DFT results

HfNiRuGa in F-43m | r2SCAN | absorption of a small sphere in water (400 to 700 nm) 11 μm²/μm³ | absorption of a small sphere in water (700 to 1350 nm) 6.5 μm²/μm³
AgHfMgPd in No. 216 | r2SCAN | colour CIELAB (L*) 71 | colour CIELAB (a*) 1 | colour CIELAB (b*) 3 | colour CIELAB (C*) 3
HfRu<sub>2</sub>Sn in No. 123 | r2SCAN | reflectance (450 nm) 45 % | reflectance (550 nm) 45 % | reflectance (633 nm) 45 % | reflectance (650 nm) 44 %
AuO<sub>4</sub>PtRb<sub>2</sub> in No. 38 | r²SCAN shifted to the HSE06 gap | refractive index at 589 nm (along a) 0.00 | refractive index at 589 nm (along b) 1.65 | refractive index at 589 nm (along c) 2.00
RbNi2Se3 in R-3m | r2SCAN | electron mass (in the ab plane) 0.31 m_e | electron mass (along c) 0.94 m_e
CaLiNSn in No. 107 | r2SCAN | permittivity at 633 nm (ε1) -0.25 | permittivity at 633 nm (ε2) 2.9
Ba<sub>2</sub>Np<sub>2</sub>O<sub>7</sub> in No. 74 | r2SCAN | net moment 0.36 μB per atom
Fe5Rh2Pt5 in C2/m | r2SCAN | volume 14.0 Å³ per atom
TeY<sub>2</sub>Zn<sub>2</sub> in No. 166 | r2SCAN | plasma frequency 3.22 eV | rms Fermi velocity 3.50 ×10⁵ m/s | resistivity times mean free path 18.9 ×10⁻¹⁶ Ω m² | lowest plasma frequency 2.54 eV | highest plasma frequency 3.52 eV | resistivity times mean free path along best axis 16.1 ×10⁻¹⁶ Ω m²
Y3Pd4Al7 in C2/m | r2SCAN | plasma frequency 3.51 eV | rms Fermi velocity 4.31 ×10⁵ m/s | resistivity times mean free path 18.7 ×10⁻¹⁶ Ω m² | lowest plasma frequency 2.28 eV | highest plasma frequency 4.73 eV | resistivity times mean free path along best axis 10.8 ×10⁻¹⁶ Ω m²
BaCa<sub>2</sub>MgTe<sub>4</sub> in No. 63 | r²SCAN+SOC | r2SCAN gap with the coupling 1.58 eV
K3Pt2O6 in R-3 | r2SCAN | states at the Fermi level 0.21 per eV per atom
CsBe2MnCl8 in P-1 | r²SCAN+U+rVV10 | net moment 0.33 μB per atom
La<sub>3</sub>Sn<sub>2</sub>Zn<sub>4</sub> in No. 12 | r2SCAN | states at the Fermi level 0.45 per eV per atom
Ba<sub>2</sub>CuSr in No. 63 | r²SCAN+rVV10 | site moments (Sr) 0.03 μB
H<sub>6</sub>MgNa<sub>2</sub>Pd in No. 123 | r2SCAN | states at the Fermi level per eV per atom of its element (Pd 4d) 0.24 | states at the Fermi level per eV per atom of its element (H 1s) 0.061
Ge<sub>2</sub>Na<sub>4</sub>PbSe<sub>6</sub> in No. 5 | r2SCAN | r2SCAN gap without the coupling 1.81 eV
Ir5Sn6Bi in I4mm, #107, Mössbauer signal from 193Ir nuclei | r2SCAN | mean isomer shift against Ir metal -0.81 mm/s
thallium dihydrogen arsenate (TlH<sub>2</sub>AsO<sub>4</sub>) in No. 43 | HSE06 | calculated band gap 5.42 eV
Hf4GaC2 in Cmcm | r2SCAN | nearest neighbours (Hf–C) 2.26 Å | nearest neighbours (Hf–Ga) 2.69 Å
CdCs<sub>2</sub>H<sub>5</sub>Rb in No. 140 | r2SCAN | energy of formation -0.25 eV per atom
Ag<sub>4</sub>F<sub>7</sub>K in No. 8 | r2SCAN | mean electron mass 10.00 electron masses
ErHfMo<sub>6</sub>O<sub>24</sub>Rb<sub>5</sub> in No. 167 | r2SCAN | hole mass (in the ab plane) 33 m_e | hole mass (along c) 5.7 m_e
BaCa2Zr2O7 in Imm2 | r2SCAN | distance to the next valence band 0.00 eV